First-principles data

| Crystal | Symmetry | Case | Theory | Result |
|---|---|---|---|---|
| ThReB4 | Cmmm | ε_biax = +2% in the (001) plane, all other strains zero | MACE-MPA-0 (machine-learned potential) | energy relative to the unstrained cell 17.08 meV/atom; mean in-plane stress, positive in tension 11.67 GPa |
| HfTaNb2C4 | P-6m2 | -2.25% [0001] uniaxial strain | SevenNet-0 (machine-learned potential) | energy relative to the unstrained cell 12.96 meV/atom; uniaxial stress, positive in tension -13.99 GPa |
| CsCl-type NiMn | - | -1% equibiaxial strain in (001) | PET-OMat-S (machine-learned potential) | energy relative to the unstrained cell 0.468 meV/atom; mean in-plane stress, positive in tension -0.609 GPa |
| ordered In0.5Ga0.5Se0.5Te0.5 | Cm | +0.75% equibiaxial strain in (100) | PET-OMAD-S+D3(BJ) (machine-learned potential) | energy relative to the unstrained cell 0.728 meV/atom; mean in-plane stress, positive in tension 0.582 GPa |